Crystal  Symmetry  Functional  Energy of mixing ΔE$_{mix}$ (reference states: Ag$_2$HgSiS$_4$ and Cu$_2$HgSiS$_4$, both in space group I$\bar{4}$2m) [meV/atom]
CuAgHgSiS$_4$  I$\bar{4}$  DFT-LDA  -0.284